Simulation summary

We ran PBE on SnGe3Hf2N8 [Pm, No. 6] and found that its mean distance from Hf to its 4 nearest neighbours is 2.029 Å.

We ran PBEsol on Hf3GeSi2N8 [Pm, No. 6] and found that its mean distance from Hf to its 4 nearest neighbours is 2.016 Å.

We ran PBE on Hf2GeSi3N8 [Pm, No. 6] and found that its mean distance from Hf to its 4 nearest neighbours is 2.048 Å.

When Hf3ZrO8 [I-42m, No. 121] is calculated with PBE (remark: doubtful), the mean distance from Hf to its 4 nearest neighbours is 2.063 Å.

We ran PBEsol on Ge2HfSiN4O2 [P1, No. 1] and found that its mean distance from Hf to its 4 nearest neighbours is 2.005 Å.

When Hf5ZrN6O3 [Cm, No. 8] is calculated with PBEsol, the mean distance from Hf to its 4 nearest neighbours is 2.131 Å and the mean distance from Zr to its 4 nearest neighbours is 2.086 Å.

When HfGeSi4N8 [P1, No. 1] is calculated with PBEsol, the mean distance from Hf to its 4 nearest neighbours is 2.000 Å.